Calculated properties

When N(ads) on Mo(110) with an existing C6H6 coverage of 1.7 nm⁻² (1.75 nm² cell) is calculated with optB88-vdW//rev-vdW-DF2 (remark: the same calculation in rev-vdW-DF2 missed its lab check on clean surfaces; the clean surface's cell may differ in width), the change in adsorption energy from the clean surface (positive if weaker) is -0.08 eV.
We ran rev-vdW-DF2 on CH2CH2OH* on Ir(111) bearing 2.5 pre-adsorbed N,N′-dimethylacetamidinate (Me-amd) ligands per nm² (1.61 nm² cell, Me-amd: N,N'-dimethylacetamidinate) (remark: this method missed its lab check on clean surfaces; the clean surface's cell may differ in width) and found that its change in adsorption energy from the clean surface (positive if weaker) is 0.37 eV.